Calculated properties

## HfGeO4 (Cmmm), (100) surface, 6.5 Å film
LDA results
avg. NN distance rNN: 1.870 Å
slab thickness between the outermost nuclei: 6.217 Å
smallest interatomic separation: 1.752 Å

## LiCuS₂ (100) (Pnnm), d_slab = 5.8 Å
PBEsol results
avg. NN distance rNN: 2.268 Å
slab thickness between the outermost nuclei: 5.312 Å
smallest interatomic separation: 2.204 Å

## TiSi (titanium monosilicide), (010) slab, ≈8 Å thick, Ti → Hf substitution at the outermost Ti sites
PBEsol results
avg. NN distance rNN: 2.628 Å
thickness d from the bottommost to the topmost atom: 6.683 Å
nearest-neighbour separation between a substitutional atom and the host film: 2.634 Å

## alpha-titanium (11-20) (P6₃/mmc), d_slab = 7.3 Å
PBE results
avg. NN distance rNN: 2.750 Å
slab thickness between the outermost nuclei: 5.638 Å
smallest interatomic separation: 2.732 Å

## BiSbSTe₂ (R3m), atomically thin sheet, thickness of 3 layers
PBE+D3(BJ) results
avg. NN distance rNN: 2.929 Å
thickness d from the bottommost to the topmost atom: 26.64 Å
mean layer spacing: 9.711 Å

## Cd₅SSe₂Te₂ (11-20) (R3m), d_slab = 6.7 Å
PBE results
avg. NN distance rNN: 2.640 Å
slab thickness between the outermost nuclei: 5.128 Å
smallest interatomic separation: 2.494 Å

## YNbSi₄ (010) (Amm2), d_slab = 5.5 Å
PBE results
avg. NN distance rNN: 2.573 Å
slab thickness between the outermost nuclei: 4.472 Å
smallest interatomic separation: 2.406 Å

## GeSb₂Te₄ (GST124) (R3m), atomically thin sheet, thickness of 2 layers
rev-vdW-DF2 results
avg. NN distance rNN: 2.978 Å
thickness d from the bottommost to the topmost atom: 25.09 Å
mean layer spacing: 14.00 Å

## HfZrO₄ (HZO) (Pmmn), (010) slab, d_slab = 3.6 Å
PBEsol results
avg. NN distance rNN: 1.979 Å
slab thickness between the outermost nuclei: 1.896 Å
smallest interatomic separation: 1.973 Å

## FePt (iron platinum), (110) slab, approx. thickness: 11 Å, orientation: {100} (parent cubic basis), substitution: Ni for outermost Fe
PBEsol results
avg. NN distance rNN: 2.575 Å
thickness d from the bottommost to the topmost atom: 9.384 Å
nearest-neighbour separation between a substitutional atom and the host film: 2.525 Å

## Li₂Ag₅ (100) (C2/m), d_slab = 14.6 Å
PBE results
avg. NN distance rNN: 2.806 Å
slab thickness between the outermost nuclei: 13.51 Å
smallest interatomic separation: 2.749 Å

## CaWO₄ (calcium tungstate) (I4₁/a), (001) slab, d_slab = 11.5 Å
PBE results
avg. NN distance rNN: 1.905 Å
slab thickness between the outermost nuclei: 10.56 Å
smallest interatomic separation: 1.781 Å

## monoclinic hafnia (001) (P2₁/c), d_slab = 7.9 Å
PBE results
remark: doubtful: the cells may differ in a second way, such as a distortion that only some of them made, so their differences needn't come from the stated change
avg. NN distance rNN: 2.001 Å
slab thickness between the outermost nuclei: 7.278 Å
smallest interatomic separation: 1.980 Å

## Mg₂SnSiN₄ (100) (I-4), d_slab = 7.1 Å
PBE results
avg. NN distance rNN: 1.864 Å
slab thickness between the outermost nuclei: 6.433 Å
smallest interatomic separation: 1.718 Å

## GaSb (gallium antimonide), (110) slab, d_slab = 17.3 Å
PBEsol results
avg. NN distance rNN: 2.640 Å
slab thickness between the outermost nuclei: 15.69 Å
smallest interatomic separation: 2.622 Å

## HfTaSi (010) (Pnma), d_slab = 3.6 Å
PBEsol results
avg. NN distance rNN: 2.584 Å
slab thickness between the outermost nuclei: 1.841 Å
smallest interatomic separation: 2.557 Å

## HgZn₄Se₃Te₂ (11-20) (R3m), d_slab = 8.3 Å
PBEsol results
avg. NN distance rNN: 2.478 Å
slab thickness between the outermost nuclei: 7.662 Å
smallest interatomic separation: 2.384 Å

## InBP₂ (11-20) (R3m), d_slab = 3.7 Å
PBE results
avg. NN distance rNN: 2.050 Å
slab thickness between the outermost nuclei: 2.699 Å
smallest interatomic separation: 1.875 Å

## CaCo₂As₂, (101) slab, film thickness ~7 Å, plane indexed on the ordered lattice, Sb replacing the outermost As atoms
PBEsol results
avg. NN distance rNN: 2.420 Å
thickness d from the bottommost to the topmost atom: 7.044 Å
nearest-neighbour separation between a substitutional atom and the host film: 2.373 Å

## MgV2O6 (C2/m), (110) surface, 12.7 Å film
LDA results
avg. NN distance rNN: 1.727 Å
slab thickness between the outermost nuclei: 11.65 Å
smallest interatomic separation: 1.626 Å

## BaSrMg2 (Cm), (010) surface, 6.1 Å film
PBE results
avg. NN distance rNN: 3.306 Å
slab thickness between the outermost nuclei: 4.553 Å
smallest interatomic separation: 2.996 Å

## Sb2Se3 (Pnma), sheet, 2 layers
PBE+D3(BJ) results
avg. NN distance rNN: 2.675 Å
thickness d from the bottommost to the topmost atom: 11.23 Å
mean layer spacing: 5.967 Å

## YCu (Pm-3m), (110) surface, 7.4 Å film
PBE results
avg. NN distance rNN: 2.927 Å
slab thickness between the outermost nuclei: 4.917 Å
smallest interatomic separation: 2.843 Å

## ZrTiO₄ (zirconium titanate) (P2/c), (001) slab, d_slab = 10.2 Å
PBEsol results
avg. NN distance rNN: 1.931 Å
slab thickness between the outermost nuclei: 8.630 Å
smallest interatomic separation: 1.801 Å

## InBr₃ (indium(III) bromide) (C2/m), atomically thin sheet, 1L nanosheet
r2SCAN+D3(BJ) results
avg. NN distance rNN: 2.694 Å
thickness d from the bottommost to the topmost atom: 3.112 Å
a: 6.761 Å

## AgInGe₂O₆ (11-20) (R-3), d_slab = 5.2 Å
PBEsol results
avg. NN distance rNN: 1.864 Å
slab thickness between the outermost nuclei: 4.193 Å
smallest interatomic separation: 1.726 Å

## rhombohedral molybdenum disulphide, atomically thin sheet, thickness of 2 layers
PBE+D3(BJ) results
avg. NN distance rNN: 2.400 Å
thickness d from the bottommost to the topmost atom: 9.153 Å
mean layer spacing: 6.020 Å

## alpha-quartz SiO2 (P3221), (0001) surface, 9.1 Å film
PBEsol results
avg. NN distance rNN: 1.593 Å
slab thickness between the outermost nuclei: 8.164 Å
smallest interatomic separation: 1.520 Å

## Ag2InN2I (I-4m2), (100) surface, 6.4 Å film
PBEsol results
avg. NN distance rNN: 2.291 Å
slab thickness between the outermost nuclei: 4.358 Å
smallest interatomic separation: 2.080 Å

## Ta2NbWMo2 (Cmm2), (010) surface, 4.6 Å film
PBEsol results
avg. NN distance rNN: 2.643 Å
slab thickness between the outermost nuclei: 2.295 Å
smallest interatomic separation: 2.517 Å

## wurtzite indium arsenide (10-10) (P6₃mc), d_slab = 7.4 Å
PBEsol results
avg. NN distance rNN: 2.593 Å
slab thickness between the outermost nuclei: 5.593 Å
smallest interatomic separation: 2.557 Å

## Al2NP (P3m1), (11-20) surface, 5.2 Å film
r²SCAN results
avg. NN distance rNN: 1.958 Å
slab thickness between the outermost nuclei: 4.299 Å
smallest interatomic separation: 1.798 Å